DFT results

RuCoNiGe6 (P3m1), +5.4% shear strain between [1-100] and [0001] by DFT (PBEsol) => electronic density of states near the Fermi level (within about 0.2 eV) 0.452 states/eV per atom, strain energy 5.512 meV atom⁻¹, stress in shear 2.068 GPa
CuSnZn2O4 (C2/m), +1.5% biaxial strain in the (001) plane by DFT (PBE) => electronic density of states near the Fermi level (within about 0.2 eV) 0.209 states/eV per atom, strain energy 2.129 meV atom⁻¹, mean in-plane normal stress in the tension-positive convention 1.865 GPa
InSbTe3 (C2/m), on the lattice of BiSbTe3 by DFT (LDA) => electronic density of states near the Fermi level (within about 0.2 eV) 0.499 states/eV per atom
WMoC2 (Pmm2), +1.12% shear strain between [100] and [010] by DFT (PBE) => electronic density of states near the Fermi level (within about 0.2 eV) 0.186 states/eV per atom, average Fermi velocity 5.052 10⁵ m/s
Nb3C2 (P63/mmc) by AM05 => electronic density of states near the Fermi level (within about 0.2 eV) 0.703 states/eV per atom
CoBi2Te4, sheet by DFT (PBE) => electronic density of states near the Fermi level (within about 0.2 eV) 0.384 states/eV per atom, electron spin polarization in an energy window around EF 82.05 %, largest on-site spin moment 0.808 μB
PbHgTe2 (R-3m) by DFT (PBEsol) => electronic density of states near the Fermi level (within about 0.2 eV) 0.353 states/eV per atom, average Fermi velocity 7.058 10⁵ m/s
B2 NbRu (Pm-3m) by AM05 => electronic density of states near the Fermi level (within about 0.2 eV) 1.530 states/eV per atom, average Fermi velocity 3.454 10⁵ m/s
W3Mo5 (Cmm2), +3.6% uniaxial strain along [100] by TPSS => electronic density of states near the Fermi level (within about 0.2 eV) 0.619 states/eV per atom
WSi (P-6m2) by DFT (PBE) => electronic density of states near the Fermi level (within about 0.2 eV) 0.324 states/eV per atom, average Fermi velocity 4.872 10⁵ m/s, isotropically averaged Drude plasma energy 3.771 eV, basal-plane Drude plasma energy ħω_p 3.408 eV, intraband plasma energy for polarisation parallel to the c axis 4.408 eV, mean ρ0 × λ over crystal directions 18.23 10⁻¹⁶ Ω m²
scandium monoarsenide (Fm-3m), on the lattice of ScS by PW91 => electronic density of states near the Fermi level (within about 0.2 eV) 0.128 states/eV per atom
FeCo7 (Pmm2) by DFT (r2SCAN) => electronic density of states near the Fermi level (within about 0.2 eV) 0.905 states/eV per atom, electron spin polarization in an energy window around EF -71.34 %, largest on-site spin moment 2.832 μB
Ru4RhCo3 (Pmm2), -2% biaxial strain in the (001) plane by DFT (PBEsol) => electronic density of states near the Fermi level (within about 0.2 eV) 1.183 states/eV per atom, electron spin polarization in an energy window around EF 2.05 %, largest on-site spin moment 0.855 μB, mean in-plane normal stress in the tension-positive convention -12.40 GPa
platinum (Fm-3m), at 3 GPa by DFT (r2SCAN) => electronic density of states near the Fermi level (within about 0.2 eV) 1.722 states/eV per atom, average Fermi velocity 4.427 10⁵ m/s, Tm 1658 K [measured: Pt (fcc, Fm-3m) at ambient pressure: melting point = 1774 °C]
BaHfGe2Cl (Cc) by DFT (PBE) => electronic density of states near the Fermi level (within about 0.2 eV) 0.382 states/eV per atom
Hf3VCN3 (I4mm) by MS2 (remark: doubtful) => electronic density of states near the Fermi level (within about 0.2 eV) 0.447 states/eV per atom
TaNbC2 (P4/mmm), +1.5% uniaxial strain along [110], other dimensions held by DFT (r2SCAN) => electronic density of states near the Fermi level (within about 0.2 eV) 0.328 states/eV per atom, average Fermi velocity 8.877 10⁵ m/s, strain energy 4.448 meV atom⁻¹, σ_uniaxial (tensile > 0) 8.741 GPa
NbMoS3Se (P3m1), -0.5% uniaxial strain along [1-100] by PBE+D3(BJ) => electronic density of states near the Fermi level (within about 0.2 eV) 0.451 states/eV per atom, strain energy 0.312 meV atom⁻¹, σ_uniaxial (tensile > 0) -0.888 GPa
LaMg2Al3 (P6/mmm) by DFT (PBE) => electronic density of states near the Fermi level (within about 0.2 eV) 0.460 states/eV per atom
ZnTaN2 (P-6m2) by DFT (r2SCAN) => electronic density of states near the Fermi level (within about 0.2 eV) 0.454 states/eV per atom, average Fermi velocity 3.407 10⁵ m/s
BaCd2Sb2 (P-3m1) by PW91 (remark: doubtful) => electronic density of states near the Fermi level (within about 0.2 eV) 0.046 states/eV per atom
MoNbS4 (P-6m2) by DFT (LDA) => electronic density of states near the Fermi level (within about 0.2 eV) 0.454 states/eV per atom, Voigt–Reuss–Hill shear modulus 38.63 GPa, Hill-averaged Young's modulus 96.75 GPa, C11 215.7 GPa, C12 66.21 GPa, C13 11.96 GPa
C40 NbSi2 (P6422), +3% uniaxial strain along [1-100], other dimensions held by revPBE => electronic density of states near the Fermi level (within about 0.2 eV) 0.379 states/eV per atom
Ti2SSe3, isolated sheet by DFT (PBE) => electronic density of states near the Fermi level (within about 0.2 eV) 0.226 states/eV per atom